r2SCAN gives K3LiZn2F8 [P-3m1, #164] a density of states effective mass for electrons of 0.67 m_0, a N_c at 300 K of 1.4e+19 per cm³, an energy distance from the lowest conduction band to the next of 2.25 eV, a hole eff. mass of 7.4 m_0, a m_h* (DOS) of 24 m_0 and an effective density of states at the valence band edge at 300 K of 2.9e+21 per cm³.
r2SCAN+rVV10 predicts that C3H6N2O [I41/a, #88] has a density of states effective mass for electrons of 8.0 m_0, a N_c at 300 K of 5.7e+20 per cm³, an energy distance from the lowest conduction band to the next of 0.06 eV, a hole eff. mass of 5.3 m_0, a m_h* (DOS) of 5.7 m_0 and an effective density of states at the valence band edge at 300 K of 3.4e+20 per cm³.
r2SCAN+rVV10 gives BaMgSnS4 [Fdd2, #43] a density of states effective mass for electrons of 0.64 m_0, a N_c at 300 K of 1.3e+19 per cm³, an energy distance from the lowest conduction band to the next of 0.04 eV, a hole eff. mass of 1.7 m_0, a m_h* (DOS) of 3.0 m_0 and an effective density of states at the valence band edge at 300 K of 1.3e+20 per cm³.
r2SCAN+U gives Fr2KCrF6 [Fm-3m, #225] a density of states effective mass for electrons of 5.3 m_0, a N_c at 300 K of 3.1e+20 per cm³, a separation between the lowest conduction band and the next one of the same spin of 0.04 eV, an absolute energy difference between the majority- and minority-spin conduction band edges of 0.86 eV, a m_h* (DOS) of 31 m_0 and an effective density of states at the valence band edge at 300 K of 4.2e+21 per cm³.
r2SCAN gives LuF3 (lutetium(III) fluoride) [P-3m1, #164] a density of states effective mass for electrons of 0.53 m_0, a N_c at 300 K of 9.6e+18 per cm³, an energy distance from the lowest conduction band to the next of 1.10 eV, a hole eff. mass of 2.5 m_0, a m_h* (DOS) of 4.0 m_0 and an effective density of states at the valence band edge at 300 K of 2e+20 per cm³.
r2SCAN+rVV10 predicts that ordered Sr0.5Ca0.5S [P4/mmm, #123] has a density of states effective mass for electrons of 1.0 m_0, a N_c at 300 K of 2.7e+19 per cm³, an energy distance from the lowest conduction band to the next of 0.00 eV, a hole eff. mass of 0.89 m_0, a m_h* (DOS) of 1.8 m_0 and an effective density of states at the valence band edge at 300 K of 6.2e+19 per cm³.
r2SCAN predicts that AcO(OH) [P21] has a density of states effective mass for electrons of 0.40 m_0, a N_c at 300 K of 6.4e+18 per cm³, an energy distance from the lowest conduction band to the next of 1.31 eV, a hole eff. mass of 2.5 m_0, a m_h* (DOS) of 8.0 m_0 and an effective density of states at the valence band edge at 300 K of 5.7e+20 per cm³.
r2SCAN gives CsCdInF6 [Imma, #74] a density of states effective mass for electrons of 0.53 m_0, a N_c at 300 K of 9.7e+18 per cm³, an energy distance from the lowest conduction band to the next of 3.27 eV, a hole eff. mass of 2.2 m_0, a m_h* (DOS) of 2.6 m_0 and an effective density of states at the valence band edge at 300 K of 1e+20 per cm³.